We ran rev-vdW-DF2 on SiH3 adsorbed on Ni-terminated δ-Ni2Si(100) (axes b < a < c) precovered with 5.7 CO per nm² (1.05 nm² cell) (remark: the layer rearranges into a higher form than its reference, and a lower one may exist) and found that its shortest bond from adsorbate Si to surface Ni is 2.29 Å, its shortest bond from adsorbate H to surface Ni is 1.62 Å and its longest Si-H bond length within the adsorbate is 1.67 Å.
We ran RPBE + transition-state theory with r²SCAN vibrations on orthorhombic Al₆Re in Cmcm (off-stoichiometric, +0.2 at.% Re) (remark: the same calculation in r2SCAN missed its lab check on diffusion in compounds; a lower path may exist) and found that its Arrhenius activation energy at 300 °C of the net-transport (not tracer) diffusivity of Al (along a) is 1.57 eV, its log10 of the net-transport (not tracer) diffusivity of Al in cm²/s at 100 °C (along a) is -24.2, its log10 of the net-transport (not tracer) diffusivity of Al in cm²/s at 300 °C (along a) is -16.8 and its log10 of the net-transport (not tracer) diffusivity of Al in cm²/s at 400 °C (along a) is -14.7.
We ran r²SCAN ΔSCF on the oxygen–yttrium complex (O_N–Y_Al) in wurtzite AlN (charge -1, atom: Y with 4 N at 2.17 to 2.88 Å and 1 O at 2.18 Å, part of the defect) (remark: such values missed their lab check, which had only other elements) and found that its core-level Y 3d binding-energy shift (relative to Y on Al's site at charge 0) is -1.11 eV, its initial-state part of the Y 3d shift (relative to Y on Al's site at charge 0) is -0.68 eV and its final-state (screening) part of the Y 3d shift (relative to Y on Al's site at charge 0) is -0.43 eV.
We ran DFT (r2SCAN) on an H on metal at interstitial H (charge -1) in In-Zn-O in the amorphous phase (In:Zn at. ratio 1:3) (remark: such values missed their lab check, which had only other elements; a learned potential made the glass; some sites may ionize in a larger cell; some sites aren't minima in HSE06; some sites include a lasting rearrangement of the glass; most sites probably have a lower form) and found that its size of the quadrupole coupling C_Q of ²H (mean over the 15 sites where it's bonded to 2 Zn) is 0.055 MHz and its size of the quadrupole coupling C_Q of ²H (mean over the 3 sites where it's bonded to 3 Zn) is 0.060 MHz.
We ran DFT (r2SCAN) on an O atom (bonded to 4 In; 2.82 Å from the defect) at an O vacancy holding one H (charge -1; as H on metal; the missing O was bonded to 4 In; nearest metals In at 2.0 Å, In at 2.5 Å, In at 2.5 Å, Ga at 2.7 Å and In at 3.2 Å) in a-InGaZnO (In:Ga:Zn = 10:1:1) (remark: such values missed their lab check; a learned potential made the glass; it may ionize in a larger cell; metals trap two of the electrons, and in HSE06 such forms are almost never as stable as charge +1; includes a lasting rearrangement of the glass; the sign means little, as η is near 1) and found that its quadrupole coupling C_Q of ¹⁷O is 2.79 MHz and its field-gradient asymmetry η is 0.95.
We ran HISS on the carbon–tin complex (C_O–Sn_Hf) in baddeleyite-type HfO₂ (oxygen site having 3 hafnium neighbours, mean distance 2.08 Å, excess of spin-up over spin-down worth 1 μB at charge +3 and 0 μB at charge +2) (remark: it has rearranged away from the named sites; one charge is never the lowest (negative U); such values missed their lab check) and found that its emission width at 0 K (electron capture at charge +3) is 0.64 eV.
We ran harmonic transition-state theory on rev-vdW-DF2 on the reaction SiH2I2* → SiH2I* + I* on Si-terminated C54-TiSi2(111) precovered with 4.4 CH3CH(CH3)O per nm² (1.36 nm² cell) (remark: this method missed its lab check on clean surfaces' barriers; the surface itself rearranges; the layer rearranges into a lower form than its reference; an adsorbed state may be short-lived; the layer has a lower arrangement that the search missed; counts from the reactant's rearranged layer; the top may be too high, as its layer is in a higher form than the reactant's; the search may have missed a lower arrangement of the layer; getting through the layer probably has a higher barrier; no saddle, and the path may rise further) and found that its log10 of the forward rate constant in s⁻¹ (200 °C) is -1.5, its log10 of the forward rate constant in s⁻¹ (300 °C) is 0.8 and its log10 of the forward rate constant in s⁻¹ (400 °C) is 2.4.
We ran DFT (r2SCAN) on an O atom (bonded to 1 Ga and 3 Zn; 3.18 Å from the defect) at an O vacancy holding two H (charge +2; as one H on metal and a hydroxyl; the missing O was bonded to 2 Ga and 1 Zn; nearest metals Ga at 1.7 Å, Zn at 2.0 Å, Ga at 2.9 Å, Zn at 3.0 Å and Ga at 3.3 Å) in amorphous Ga-Zn oxide (Ga:Zn = 1:5) (remark: such values missed their lab check; a learned potential made the glass) and found that its quadrupole coupling C_Q of ¹⁷O is 1.74 MHz and its field-gradient asymmetry η is 0.11.
When GaN(101̄0) passivated by one NH₂ on each outermost Ga and one H on each outermost N, with 2.0 HF per nm² adsorbed (0.99 nm^2 surface supercell) is calculated with r²SCAN+rVV10, the highest occupied level of the slab's upper half (relative to vacuum) is -5.53 eV and the lowest unoccupied level of the slab's upper half (relative to vacuum) is -2.72 eV.
We ran ωB97M-V/SMD//B3LYP-D4 on aqueous SiH2(NH2)-H (before any attack on the bond shown by the dash) and found that its Si-H Wiberg bond order (bond to the leaving group) is 0.93, its intrinsic atomic orbital charge on the central Si is 0.96 e, its intrinsic atomic orbital charge on the leaving H is -0.17 e, its HOMO energy is -9.718 eV and its LUMO energy (may be a diffuse state) is 1.285 eV.
When an O atom (bonded to 1 In, 1 Ga and 2 Zn; 2.74 Å from the defect) at two interstitial H from a split H2 (charge 0; as one H on metal and a hydroxyl; the metals nearest to either H are Zn at 1.6 Å, Ga at 2.4 Å, Zn at 2.5 Å, Ga at 2.6 Å and Zn at 2.7 Å) in low-density a-InGaZnO₄ model with ρ = 5.53 g·cm⁻³ is calculated with DFT (r2SCAN) (remark: not checked against measurements; a learned potential made the glass; with the core hole its sign may differ), the initial-state O 1s binding-energy shift (relative to its element's mean in the defect-free film) is 0.11 eV and the initial-state O 1s binding-energy shift (relative to the same atom without the defect) is 0.06 eV.
When an O atom (bonded to 2 Al at 1.76 to 1.91 Å and 1 In at 2.11 Å; 0.9 Å into the amorphous Al2O3 from the interface) in a stack of amorphous Al₂O₃ on an amorphous InGa₃Zn₂O₈ substrate is calculated with r²SCAN ΔSCF on HSE06 geometries (remark: atoms' shifts narrowly missed their lab check; one small model of the interface), the core-level O 1s binding-energy shift (relative to the mean line inside the amorphous Al2O3) is -0.39 eV.
We ran hybrid DFT (HSE06) on the aluminum–scandium complex (Al_Hf–Sc_Hf) in ordered Hf₀.₅Zr₀.₅O₂ in Pc (polar orthorhombic phase, Hf and Zr in alternate (001) planes, charge -1, spin 1/2, about C1 symmetry, nucleus: Sc with 7 O at 2.04 to 2.58 Å, part of the defect, 2.58 Å from the atom with the most spin) (remark: transition-metal guests' couplings missed their lab check; this charge is never the stable one) and found that its principal ⁴⁵Sc hyperfine value (smallest in size) is -2.40 MHz, its principal ⁴⁵Sc hyperfine value (middle in size) is -5.85 MHz, its principal ⁴⁵Sc hyperfine value (largest in size) is -5.96 MHz and its core-polarization part of the isotropic ⁴⁵Sc hyperfine coupling is 0.33 MHz.
When W migration by the interstitial mechanism in NiSi2 in Fm-3m is calculated with DFT (r2SCAN), the Bader charge of W (in the lowest state) is 0.13 e, the magnetic moment of W (in the lowest state) is 0 μB, the relaxation volume (in the lowest state) is 14.8 Å³, the shortest W-Si distance (in the lowest state) is 2.49 Å and the shortest W-Ni distance (in the lowest state) is 2.77 Å.
When the band of the N-C stretch of CH3 bonded to N (mixed with the C-C stretch of CH3 bonded to C; the lower in wavenumber of 2 such; 3 modes per cell) at the reacting site after the step Hf(NEtMe)4 → Hf(NEtMe)3* + NEtMe* on clean (100) face of silicon with p(2×2)-ordered buckled dimers (supercell cross-section 1.2 nm²) is calculated with r²SCAN+rVV10 (remark: not checked against measurements; the product may have lower forms), the infrared intensity (per cell, field normal to the surface) is 18 km/mol.
We ran DFT-PBEsol on Ta at the symmetric Σ5 (210)[001] tilt GB in W (bcc) (1.11 solutes per nm² of boundary) (remark: the same calculation in r2SCAN missed its lab check) and found that its segregation energy from its most stable site in bulk W (negative if bound) (most stable site) is -0.28 eV.
When H interstitial in amorphous In-Ga-O (In:Ga = 3:1) (180-atom model no. 4, E_F = E_CBM, chemical potential from ½H₂) is calculated with DFT (r2SCAN) (remark: a learned potential made the glass; not checked against measurements; corrected for the glass's own relaxation), the formation energy at the most stable site (charge +1) is -1.34 eV.
When an In atom (bonded to 6 O at 2.11 to 2.24 Å) in a-InGaZnO (In:Ga:Zn = 2:1:3) (defect-free, melt-quenched sample 3) is calculated with HSE06 on r²SCAN geometries (remark: such values missed their lab check, which had only other elements; a learned potential made the glass), the quadrupole coupling C_Q of ¹¹⁵In is -182 MHz.
When oxygen vacancy near the Si₂N₂O/Si(001) interface (a-Si₂N₂O, 1.9 Å from interface 1, 2-Si-bonded site, E_F at Si VBM, chemical potential from the O₂ molecule) is calculated with DFT (r2SCAN) (remark: one site in one model; not checked against measurements), the formation energy (charge +2) is 7.31 eV, the formation energy (charge +1) is 7.46 eV and the formation energy (charge 0) is 5.23 eV.
We ran RPBE//r²SCAN+rVV10 on the etch step (*N)2SiF2 + HF(g) + H2O(g) → (*N)SiF3 + *NH + H2O(g) (HF breaking the Si-N back bond, with H2O as the proton's relay; once the site has reacted with 1 HF; the site also has a dative bond to *NH2) on β-Si₃N₄(0001) with a NH₂ coverage of 6.0 nm⁻² and a NH coverage of 6.0 nm⁻² (1.50 nm^2 surface supercell) (remark: r2SCAN+rVV10 missed its lab check on barriers; a higher saddle may lie on the way; a lower path may exist) and found that its activation barrier (from the adsorbed state) is 1.58 eV, its transition-state energy (relative to the separated reactants) is 1.03 eV and its reverse barrier (from the adsorbed products) is 0.80 eV.
When the gas-phase protolysis SiH(N(CH3)2)3 + CH3SH → SiH(N(CH3)2)2(SCH3) + HN(CH3)2 is calculated with PW6B95-D3(BJ)//ωB97X-D3(BJ), the reaction enthalpy at 298 K is 1.1 kJ/mol.
When atomic oxygen adsorbed on molybdenum (321) with oxygen preadsorbed at 13.2 atoms/nm² (cell cross-section 1.67 nm^2) is calculated with r²SCAN+rVV10//rev-vdW-DF2 (remark: the same calculation in rev-vdW-DF2 missed its lab check on clean surfaces; the layer rearranges into a lower form than its reference; the clean surface's cell may differ in width), the change in adsorption energy from the clean surface (positive if weaker) is -0.02 eV.
When silicon (space group Fd-3m) substitutionally doped with beryllium to 3.9×10²⁰ atoms/cm³ (0.781 atomic percent) (periodic neutral impurities, r2SCAN lattice of the undoped host, spin-orbit coupling neglected) is calculated with DFT (r2SCAN) (remark: not checked against measurements), the number of free holes per dopant is 2.
When a Ga atom (bonded to 4 O; 4.00 Å from the defect) at an O vacancy with one H 4.1 Å away (charge +1; as H on metal; the missing O was bonded to 3 Ga; the metals nearest to the vacant site are Ga at 2.2 Å, Ga at 2.6 Å, Ga at 2.9 Å, Ga at 3.1 Å and Ga at 3.1 Å) in In-Ga-O in the amorphous phase (In:Ga at. ratio 1:5) is calculated with LAK on r²SCAN geometries (remark: such values missed their lab check; a learned potential made the glass), the quadrupole coupling C_Q of ⁷¹Ga is 12.4 MHz.